Crystal  Symmetry  Theory  Remark  net magnetic moment μ [μB/atom]
VCrMn<sub>2</sub>Fe<sub>2</sub>Ge<sub>2</sub>  R3m  revTPSS  the magnetic order is undecided  0.13
NdBN3H3  P63/m  r2SCAN+rVV10  4f moments left out  0.00
SrZnO<sub>2</sub>  Pnma  r2SCAN+rVV10  -  0.00
SmVO4  P21/c  r2SCAN+U  4f moments left out  0.00